compound & symmetry & system & method & result \\
\hline
intermetallic Pd$_2$CuSn & P4/mmm & - & r2SCAN & DOS within ~0.2 eV of E$_F$ 0.393 states/eV per atom; average electron speed at the Fermi level 6.904 10⁵ m/s; G$_{VRH}$ 50.08 GPa; Hill-averaged Young's modulus 135.8 GPa; C11 203.8 GPa; C12 124.9 GPa \\
InAl$_5$As$_3$P$_3$ & P3m1 & under uniaxial strain of -2.25% in the [11$\bar{2}$0] direction, other dimensions fixed & B3LYP & computed smallest direct gap 2.407 eV \\